YIr₃B₂ (P6/mmm) | r²SCAN | ρ_calc 14.23 g/cm^3 | energy of cohesion 7.07 eV atom⁻¹ | DOS at the Fermi level 0.30 per eV per atom
PbLuO₂F (Pnma) | r²SCAN+rVV10 | ρ_calc 8.88 g/cm^3 | energy above the lowest-energy combination of other phases 29 meV atom⁻¹ | energy of cohesion 5.85 eV atom⁻¹
Th₂NiP₂ (P6₃/mmc) | r²SCAN | ρ_calc 9.30 g/cm^3 | energy of cohesion 6.15 eV atom⁻¹ | DOS at the Fermi level 0.26 per eV per atom
Ba₄Cd₅Bi₈ (C2/m), spin-restricted | r²SCAN | ρ_calc 8.09 g/cm^3 | energy of cohesion 2.45 eV atom⁻¹ | DOS at the Fermi level 0.57 per eV per atom
BiVO₄ (bismuth orthovanadate) (Ama2) | GGA-PBE | ρ_calc 5.64 g/cm^3 | energy above the lowest-energy combination of other phases 75 meV atom⁻¹ | energy of cohesion 5.30 eV atom⁻¹ [experimental value: BiVO4 (pucherite, Pbcn): density 6.57 g/cm³]
LaCuH (P4/mmm) | r²SCAN | ρ_calc 6.78 g/cm^3 | energy of cohesion 3.66 eV atom⁻¹ | DOS at the Fermi level 0.474 per eV per atom
LaMnI (P-3m1) | r²SCAN+rVV10 | ρ_calc 5.49 g/cm^3 | energy above the lowest-energy combination of other phases 92 meV atom⁻¹ | energy of cohesion 3.82 eV atom⁻¹ | DOS at the Fermi level 0.54 per eV per atom
CsGaSe₃ (P2₁/c) | r²SCAN+rVV10 | ρ_calc 4.60 g/cm^3 | energy of cohesion 3.32 eV atom⁻¹
CsTiBr₄ (Cmcm) | r²SCAN+rVV10 | ρ_calc 4.06 g/cm^3 | energy above the lowest-energy combination of other phases 106 meV atom⁻¹ | energy of cohesion 3.54 eV atom⁻¹
P₈S₁₉ (P1) | r²SCAN+D4 | ρ_calc 2.09 g/cm^3 | energy above the lowest-energy combination of other phases 4 meV atom⁻¹
K₃CuF₅ (C2/c) | r²SCAN | ρ_calc 3.14 g/cm^3 | energy above the lowest-energy combination of other phases 74 meV atom⁻¹ | energy of cohesion 3.77 eV atom⁻¹
Ru₂TaIn (Fm-3m) | r²SCAN | ρ_calc 13.04 g/cm^3 | energy above the lowest-energy combination of other phases -83 meV atom⁻¹ | energy of cohesion 6.17 eV atom⁻¹